With HSE06@PBE, we obtain for Cs2TaNbO6 (space group Pmm2) a calculated smallest valence-to-conduction band gap at the same k-point of 4.219 eV. With PBEsol, we obtain for Fe3CoPt4Mn4 (space group Pmm2) (remark: doubtful: it includes the strain energy of another functional's geometry) a formation energy from the elements of 0.01 eV per atom. With r2SCAN, we obtain for a sheet of GeSb2S4 a calculated E_g of 0.30 eV. With HSE06, we obtain for stannite Cu2CdSiTe4 (space group I-42m) (at 8 GPa) a calculated E_g of 1.37 eV. Calculations on Rb2NaFe2F7 (space group I4/mmm) with PBE+U yield an average volume per atom of 16.3 A^3/atom. With PBEsol, we obtain for TaSbSe5 (space group I4mm) an average volume per atom of 44.7 A^3/atom. With PBE, we obtain for ZrNiSi4 (space group R-3m) an average volume per atom of 15.9 A^3/atom. Calculations on Ag3Cu2NiSn2 (space group R3m) (P = 12 GPa) with PBEsol yield a volume strain ε_V of -8.014 %. Calculations on cubic BaZrO3 (under biaxial strain of +1.5% in the (001) plane) with PBE (remark: doubtful) yield an orientationally averaged effective hole mass (harmonic average) of 1.259 mₑ. With PBEsol, we obtain for Cu2GaAlO4 (space group P-3m1) (under biaxial strain of +2.4% in the (0001) plane, other dimensions fixed) a calculated smallest valence-to-conduction band gap at the same k-point of 1.904 eV. With PBEsol, we obtain for PbSn2SSe2 (space group P-3m1) (under biaxial strain of -1.2% in the (11-20) plane) a strain along the (11-20) plane normal of 0.934 %. Calculations on InB3N2As2 (space group R3m) (P = 16 GPa) with PBEsol yield an average volume per atom of 11.2 A^3/atom.